Computed values

## uncovered (111) face of rhodium, Cl atom (bonded to P, and to Rh of the surface) of intact adsorbed PCl3, coverage 1.01 × 10¹⁴ cm⁻²
r²SCAN+rVV10 results
remark: at best metastable, as a reacted form is lower
bond length Cl-P: 2.16 Å
bond length Cl-Rh (to the surface): 2.49 Å
height above the adsorbate-free surface's top heavy atom: 2.6 Å